Computed values

formula  space group  theory  ΔEf [eV per atom]
Ag4Cd2InGa  Cmmm  PBEsol  -0.03